Simulation summary

bixbyite Y2O3, Ta(i) diffusion, q = +5 by r2SCAN meta-GGA (remark: r2SCAN's barrier changed by -0.42 eV from the smaller supercell to the larger, so it may not be converged in the cell's size; In r2SCAN a form with the displaced host atom further from the guest, or the host further rearranged, lies up to 0.8 eV below the lowest compact form) -> migration barrier for 3D diffusion 1.82 eV